Computed values

Crystal & Symmetry & Case & Functional & Remark & Result & experimental value \\
\hline
TaMo$_2$(1 1 0) & No. 123 & thickness t = 6.7 Å & LDA & - & vacuum work function 4.90 eV & - \\
Pd$_8$Si$_2$S & No. 2 & - & PBEsol & doubtful: it relaxed to a cell whose proportions differ from the given one's by over 8% & DOS within ~0.4 eV of E$_F$ 0.396 states/eV per atom & - \\
VPd$_{12}$ & No. 204 & - & PBEsol & - & DOS within ~0.4 eV of E$_F$ 1.228 states/eV per atom; G$_H$ 57.94 GPa; Hill-averaged Young's modulus 157.8 GPa; C$_{11}$ 284.1 GPa; C$_{12}$ 143.4 GPa; C$_{44}$ 50.89 GPa & - \\
CsAsH$_2$(0 1 0) & No. 8 & thickness t = 8.9 Å & HSE06 & - & calculated minimum direct energy gap 2.482 eV & - \\
La$_2$Ir$_4$GeAs$_3$ & No. 115 & - & HISS & - & DOS within ~0.4 eV of E$_F$ 0.317 states/eV per atom & - \\
wurtzite MgTe & - & Mo$_\text{Mg}$, on 1 of 24 sublattice sites & r2SCAN+rVV10 & - & substitution energy 4.37 eV & - \\
K$_2$FeC$_4$O$_4$ & No. 70 & Re$_\text{Fe}$, on 1 of 4 sublattice sites & r²SCAN & - & total magnetic moment per cell 1 μ_B; maximum atom-resolved spin moment 0.042 μ_B & - \\
zincblende CdSe(1 1 0) & No. 216 & thickness t = 4.3 Å & LDA & - & electron affinity 3.90 eV & CdSe (wurtzite, P63mc): electron affinity = 4.95 eV (300 K) \\
MgAs2O6 & P-31m & (11-20) surface, 7.2 Å film & LDA & - & ionization potential (IP) 7.80 eV & - \\
FrRuF6 & R-3m & (11-20) surface, 8.1 Å film & HSE06 & - & mean nearest-neighbour (NN) spacing 2.022 Å; vertical distance between the film's topmost and bottommost nuclei 6.792 Å; shortest interatomic contact 1.840 Å & - \\
SrYSe$_2$F(1 0 0) & No. 129 & thickness t = 8.1 Å & r²SCAN & - & E$_{surf}$ 0.69 J m-2 & - \\
ZrIn$_2$Ga(1 0 0) & No. 139 & thickness t = 8.2 Å & HSE06 & - & DOS within ~0.2 eV of E$_F$ 0.632 states/eV per atom & - \\